First-principles data

Within HISS, a near-interfacial (V_O + N) defect in the a-Al2O3/bixbyite In2O3(001) heterostructure (2.4 Å into the bixbyite In2O3 from interface 1) (remark: one site in one model; the defect moves or rebonds away from this site; includes a wider rearrangement of the stack; an unsure charge correction; not checked against measurements) is found to have a N binding energy E_b (free-atom reference, positive if bound, E_F at bixbyite In2O3 midgap) of 3.19 eV.
Within r2SCAN+rVV10 on rescaled r2SCAN geometries, F trapped at a vacancy in osmium (Os) in No. 194 (F next to 3 Os, including the vacancy's formation, F taken from HF with release of H2) (remark: not checked against measurements) is found to have a heat of solution without zero-point correction of 5.80 eV and an E_sol incl. r2SCAN ZPE of 5.74 eV.
Within r2SCAN on HSE06 geometries, Si on Hf's site next to interstitial O in HfZrO4 in Pc (polar orthorhombic phase, Hf and Zr in alternate (001) planes, charge +1, spin 1/2, about C1 symmetry, nucleus: O with 2 Zr at 2.11 to 2.29 Å and 2 Hf at 2.16 to 2.27 Å, 3.51 Å from the atom with the most spin) (remark: this charge is never the stable one; in a test radical the isotropic part was over 25% off the all-electron value) is found to have a ¹⁷O isotropic hyperfine coupling constant of -9.49 MHz and a ¹⁷O anisotropic hfi parameter (A∥ − a)/2 of -6.19 MHz.
Within PBEsol on HSE06 geometries, the Sb_Ge-V_Ge complex in rutile germanium oxide in No. 136 (charge -2, spin 1/2, about C1 symmetry, nucleus: Sb with 6 O at 1.86 to 2.04 Å, part of the defect, 4.44 Å from the atom with the most spin) (remark: the sign means little, as η is near 1) is found to have a C_Q(¹²¹Sb) of -139 MHz.
A Xe atom (bonded to 2 F) of intact adsorbed XeF2 on clean m-HfO2(001) (coverage 0.95 per nm²) was studied in PBEsol ΔSCF on r2SCAN+rVV10 geometries (remark: not checked against measurements; the surface is metastable, as it has a lower form; at best metastable, as a reacted form is lower; less sure, as electrons probably drifted into a level that the hole pulls down), where its Xe 3d5/2 binding energy shift relative to Xe bonded to 2 F in gas-phase XeF2 equals -1.78 eV.
Within DFT (r2SCAN), a free-standing 0.56 nm thick (100) film of PdSi in Pnma (8 atomic layers, both faces Si-terminated and cut 0.97 Å above the next Pd layer, 300 K, current along [010]) (remark: not checked against measurements) is found to have a ballistic electrical conductance per unit width with a rigid -0.2 eV shift of the Fermi level of 2.75 G₀/nm, a ballistic electrical conductance per unit width with a rigid -0.1 eV shift of the Fermi level of 2.60 G₀/nm, a ballistic electrical conductance per unit width with a rigid +0.1 eV shift of the Fermi level of 3.35 G₀/nm and a ballistic electrical conductance per unit width with a rigid +0.2 eV shift of the Fermi level of 4.17 G₀/nm.
Cr on Zn's site in wurtzite ZnO in P63mc (charge +1, spin 3/2, about Cs symmetry, nucleus: Zn with 4 O at 1.96 to 2.04 Å, 3.28 Å from the atom with the most spin, mean of 3 alike) was studied in r2SCAN on HSE06 geometries, where its ⁶⁷Zn electric quadrupole coupling e²qQ/h equals 10.8 MHz and its spin-up minus spin-down electron count in the atom's Voronoi cell equals 0.004 electrons.
The reaction O-H* + O-Ni(iPr-amd)* → (O)2Ni* + HiPr-amd (later ligand exchange; following O-H* + Ni(iPr-amd)2 → O-Ni(iPr-amd)* + HiPr-amd; the grafted Ni is bonded to one O of the surface; iPr-amd = N,N'-diisopropylacetamidinato) on amorphous SiO2 with 4.1 OH/nm² (1.45 nm² cell) was studied in transition-state theory on rev-vdW-DF2//r2SCAN+rVV10 (remark: r2SCAN+rVV10 missed its lab check on barriers; may be largely strain; one patch of a glass that a learned potential made; the products lie above the transition state), where its log10 of the rate constant in s⁻¹ at 100 °C equals 6.8, its log10 of the rate constant in s⁻¹ at 200 °C equals 8.1, its log10 of the rate constant in s⁻¹ at 300 °C equals 8.9 and its log10 of the rate constant in s⁻¹ at 400 °C equals 9.4.